Simulation summary

Q: What does r2SCAN+rVV10 give for an unsupported (101) nanosheet comprising 12 cationic layers of orthorhombic Pca21-ZrO2 (P along c, adsorption of 1 OH⁻ on the P+ surface and 1 H⁺ on the P− surface per 37 Å²) (remark: the same calculation in HSE06 missed its lab check; sensitive to the arrangement of H; the k-mesh can miss a band edge)?
A: The bulk-referenced IP on the positive side of the polarization is 6.23 eV and the ionization energy from the bulk VBM at the negative polar surface is 6.02 eV.

Task: estimate the one-shot HSE06 on r2SCAN+rVV10 orbitals and geometries result for a free-standing (001) film of 8 cation layers cut from polar orthorhombic (Pca21) Hf0.5Zr0.5O2 (polar axis c, Hf and Zr in alternate planes, with 1 × (F⁻ added on the positive face and O replaced by F on the negative face) per 26 Å² cell) (remark: not checked against measurements; the k-mesh can miss a band edge).
Answer: ionization energy (IE) of the surface toward which the polarization points 7.34 eV, ionisation energy I of the surface with negative bound charge 8.11 eV, Eea (positively polarised face) 2.21 eV, EA of the negatively polarized surface 2.98 eV and calculated VBM–CBM gap (counting any surface states) 5.13 eV

Task: estimate the r2SCAN+rVV10 result for a free-standing HfO2 slab (parent phase: tetragonal P42/nmc, orientation: (001), cation layers: 6) (indexed with a = 3.6 Å, b = 3.6 Å, c = 5.2 Å, 1 × (O → 2 Cl) per 25 Å² surface cell on each side) (remark: not checked against measurements; the film left that phase as it relaxed, and what it became depends on the search; the k-mesh can miss a band edge).
Answer: ionization potential (IP) at the face with the higher vacuum level 8.39 eV, ionisation potential referenced to the lower of the two faces' vacuum levels 7.27 eV, electron affinity of the surface with the higher vacuum level 5.04 eV, electron affinity relative to the lower of the film's two vacuum levels 3.92 eV and calculated VBM–CBM gap (counting any surface states) 3.36 eV